Simulation summary

AlN, N_i–N_i pair, charge -1, spin 1/2, about C1 symmetry, nucleus: N with 4 Al at 1.82 to 1.95 Å, 2.39 Å from the atom with the most spin
functional: HSE06
isotropic hyperfine parameter A_iso of ¹⁴N: 7.54 MHz
nitrogen-14 anisotropic hyperfine parameter (A∥ − a)/2: 2.98 MHz
¹⁴N NQCC: -1.10 MHz
electric field gradient asymmetry parameter: 0.40
Voronoi spin population of the atom: 0.054 electrons
atomic s spin population ρ_s (PAW sphere): 0.003 electrons

Si2N2O (space group Cmc21), B on Si's site next to O on N's site, charge -1, spin 1/2, about C1 symmetry, nucleus: N with 1 B at 1.54 Å and 2 Si at 1.69 to 1.71 Å, 1.54 Å from the atom with the most spin
functional: PBEsol on HSE06 geometries
remark: this charge is never the stable one
isotropic hyperfine parameter A_iso of ¹⁴N: 51.6 MHz
nitrogen-14 anisotropic hyperfine parameter (A∥ − a)/2: 2.21 MHz
¹⁴N NQCC: -2.07 MHz
Voronoi spin population of the atom: 0.062 electrons

c-BN, Cu-for-B substitution, charge +1, spin 3/2, about Td symmetry, nucleus: N with 3 B at 1.54 Å and 1 Cu at 1.80 Å, 1.8 Å from the atom with the most spin, mean of 4 alike
functional: HSE06
isotropic hyperfine parameter A_iso of ¹⁴N: 6.30 MHz
nitrogen-14 anisotropic hyperfine parameter (A∥ − a)/2: 6.75 MHz
¹⁴N NQCC: 1.39 MHz
electric field gradient asymmetry parameter: 0.00
Voronoi spin population of the atom: 0.380 electrons
atomic s spin population ρ_s (PAW sphere): 0.012 electrons

wurtzite GaN (space group P63mc), Be on Ga's site next to Ca on Ga's site, charge -1, spin 1/2, about C1 symmetry, nucleus: N with 1 Be at 1.79 Å and 3 Ga at 1.94 to 1.95 Å, 2.65 Å from the atom with the most spin
functional: r2SCAN on HSE06 geometries
remark: in a test radical the isotropic part was over 25% off the all-electron value
isotropic hyperfine parameter A_iso of ¹⁴N: 17.6 MHz
nitrogen-14 anisotropic hyperfine parameter (A∥ − a)/2: 5.49 MHz

beta-Si3N4, Ag_i, charge 0, spin 1/2, about C3h symmetry, nucleus: N with 3 Si at 1.74 to 1.75 Å, 2.86 Å from the atom with the most spin, mean of 6 alike
functional: r2SCAN on HSE06 geometries
remark: in a test radical the isotropic part was over 25% off the all-electron value
isotropic hyperfine parameter A_iso of ¹⁴N: 9.58 MHz
nitrogen-14 anisotropic hyperfine parameter (A∥ − a)/2: 1.30 MHz